First-principles data

CuCoRu<sub>2</sub> (Pmmm, orthorhombic), biaxial ε<sub>∥</sub> = -3%, (001) plane | DFT-PBEsol (remark: doubtful) | lattice constant a 2.488 Å | lattice constant b 3.563 Å | lattice constant c 5.335 Å | density 11.40 g/cm³ | mean distance to the nearest neighbour 2.488 Å | shortest distance from Co to its first shell of neighbours 2.488 Å
W<sub>2</sub>CSi (P-6m2, hexagonal) | DFT-PBEsol | lattice constant a 2.970 Å | lattice constant c 6.500 Å | density 13.64 g/cm³ | mean distance to the nearest neighbour 2.288 Å
GeSb<sub>2</sub>Se<sub>2</sub>Te<sub>2</sub>, atomically thin sheet | rev-vdW-DF2 | lattice constant a 4.117 Å | mean distance to the nearest neighbour 2.896 Å | height between the outermost atoms 10.80 Å
TaSiC<sub>2</sub> (R3m, rhombohedral) | DFT-r2SCAN | lattice constant a 3.203 Å | lattice constant c 16.60 Å | density 7.876 g/cm³ | mean distance to the nearest neighbour 1.961 Å | shortest distance from Ta to its first shell of neighbours 2.047 Å | longest distance from Ta to its first shell of neighbours 2.175 Å
Al8C3Sn3 (C2/m), at 2.5 GPa | DFT-PBEsol | lattice constant a 21.59 Å | lattice constant b 3.232 Å | lattice constant c 7.052 Å | density 4.297 g/cm³ | mean distance to the nearest neighbour 2.134 Å | shortest distance from Sn to its first shell of neighbours 2.631 Å
SnSi<sub>3</sub>Ge<sub>4</sub> (P3m1, trigonal) | DFT-PBEsol | lattice constant a 4.000 Å | lattice constant c 26.42 Å | density 4.475 g/cm³ | mean distance to the nearest neighbour 2.424 Å
WZrN<sub>2</sub> (R-3m, rhombohedral), external pressure of 10 GPa | DFT-r2SCAN | lattice constant a 3.152 Å | lattice constant c 14.91 Å | density 11.77 g/cm³ | mean distance to the nearest neighbour 2.191 Å | mean distance from the W site to its 6 nearest neighbours 2.179 Å
W5S6Se4 (Cm), -2.4% biaxial strain in the (001) plane | r2SCAN+D3(BJ) | lattice constant a 15.44 Å | lattice constant b 3.146 Å | lattice constant c 11.40 Å | density 8.569 g/cm³ | mean distance to the nearest neighbour 2.427 Å | shortest distance from W to its first shell of neighbours 2.393 Å